DFT results

r²SCAN run on cubic perovskite SrNbO3 in Pm-3m, dilute Pd solute (remark: it replaces Sr) finished: ΔH_soln (at solute saturation) = 3.84 eV, relaxation volume ΔV_rel = -4.8 Å³ per solute atom, binding energy Eb of the most strongly bound adjacent solute–vacancy pair = 0.02 eV
r²SCAN run on boron nitride, migration of the antimony interstitial, zinc-blende, q=-1 (remark: this method missed its lab check) finished: 3D migration barrier = 5.57 eV